Calculated properties

r2SCAN ΔSCF on r2SCAN+rVV10 geometries predicts that a surface Ir atom (bonded to H and 9 Ir, and to Si of the adsorbate; 0.2 Å above the adsorbate-free surface's top heavy atom; one of 5 alike) beside reacted trisilylamine (split into H3NSi3 (on Ir) and 6 × H (on Ir)) on bare Ir(111) (coverage 0.98 per nm²) (remark: its lab check passed, but had no case like this; other products may be lower) has an EB(Ir 4f7/2) (EF = 0, calibrated to one experimental line) of 60.81 eV, an Ir 4f7/2 binding energy shift relative to the substrate peak of 0.00 eV, an initial-state term of ΔEB(Ir 4f7/2) relative to the substrate line of -0.30 eV and a relaxation contribution to the Ir 4f7/2 chemical shift with respect to the substrate peak of 0.30 eV.